crystal & space group & functional & computed bandgap [eV] \\
\hline
FeLaMoO$_{6}$Sr & P2$_{1}$ & r2SCAN+U & 0.87 \\